Computed values

At the r²SCAN+rVV10 level, trigonal Cu3Ni9Ge10Si2 [No. 143] shows a formation energy per atom of -0.01 eV/atom.